Ba3 O9 Sc2 W1 [P-3m1] / r2SCAN shifted to the HSE06 gap / long-wavelength index of refraction: 2.10 / high-frequency relative permittivity: 4.42 / n at 589 nm: 2.16 / long-wavelength refractive-index anisotropy: 0.007 / 589 nm birefringence: 0.007 / ν_d: 27
Ca1 Ga3 O7 Y1 [Cmm2] / r2SCAN shifted to the HSE06 gap / long-wavelength index of refraction: 1.80 / high-frequency relative permittivity: 3.23 / n at 589 nm: 1.83 / long-wavelength refractive-index anisotropy: 0.047 / 589 nm birefringence: 0.048 / ν_d: 43
Sr7Mn4O13 [P21/c] / r2SCAN+U shifted to the HSE06 gap / long-wavelength index of refraction: 2.00 / high-frequency relative permittivity: 3.99 / n at 589 nm: 2.05 / long-wavelength refractive-index anisotropy: 0.102 / 589 nm birefringence: 0.109 / ν_d: 23
Ca1 F4 Rb1 Tl1 [I4mm] / r2SCAN shifted to the HSE06 gap / long-wavelength index of refraction: 1.60 / high-frequency relative permittivity: 2.57 / n at 589 nm: 1.63 / long-wavelength refractive-index anisotropy: 0.001 / 589 nm birefringence: 0.003 / ν_d: 38
Zn3ScGaO6 [R3m] / r2SCAN shifted to the HSE06 gap / long-wavelength index of refraction: 1.91 / high-frequency relative permittivity: 3.66 / n at 589 nm: 1.96 / long-wavelength refractive-index anisotropy: 0.018 / 589 nm birefringence: 0.020 / ν_d: 27
P2 S3 Se3 Sn1 [R3] / r2SCAN+rVV10 shifted to the HSE06 gap / long-wavelength index of refraction: 2.77 / high-frequency relative permittivity: 7.67 / n at 589 nm: 3.05 / long-wavelength refractive-index anisotropy: 0.407 / 589 nm birefringence: 0.344 / direct absorption onset at α = 1 μm⁻¹: 1.69 eV
C11H11N3O7 [P-1] / r2SCAN+rVV10 shifted to the HSE06 gap / long-wavelength index of refraction: 1.69 / high-frequency relative permittivity: 2.86 / n at 589 nm: 1.73 / long-wavelength refractive-index anisotropy: 0.340 / 589 nm birefringence: 0.379 / ν_d: 27
Ag1 As1 O6 Pd1 [P-31c] / r2SCAN shifted to the HSE06 gap / long-wavelength index of refraction: 4.39 / high-frequency relative permittivity: 19.2 / n at 589 nm: 1.79 / long-wavelength refractive-index anisotropy: 0.270 / 589 nm birefringence: 0.871 / direct absorption onset at α = 1 μm⁻¹: 1.11 eV
Cl6 In1 Mg1 Tb1 [P-31c] / r2SCAN+rVV10 shifted to the HSE06 gap / long-wavelength index of refraction: 1.81 / high-frequency relative permittivity: 3.27 / n at 589 nm: 1.86 / long-wavelength refractive-index anisotropy: 0.001 / 589 nm birefringence: 0.001 / ν_d: 24
Cs3 Rb1 S8 W2 [P-3m1] / r2SCAN+rVV10 shifted to the HSE06 gap / long-wavelength index of refraction: 2.11 / high-frequency relative permittivity: 4.44 / n at 589 nm: 2.27 / long-wavelength refractive-index anisotropy: 0.042 / 589 nm birefringence: 0.044 / ν_d: 7.8
C11H10Cl2N2NiO [P-1] / r2SCAN+rVV10 shifted to the HSE06 gap / long-wavelength index of refraction: 1.81 / high-frequency relative permittivity: 3.27 / n at 589 nm: 1.86 / long-wavelength refractive-index anisotropy: 0.235 / 589 nm birefringence: 0.277 / direct absorption onset at α = 1 μm⁻¹: 3.17 eV
Cs3 Ga4 In5 [I-4m2] / r2SCAN shifted to the HSE06 gap / long-wavelength index of refraction: 4.91 / high-frequency relative permittivity: 24.1 / n at 589 nm: 4.43 / long-wavelength refractive-index anisotropy: 0.409 / 589 nm birefringence: 1.084 / direct absorption onset at α = 1 μm⁻¹: 0.67 eV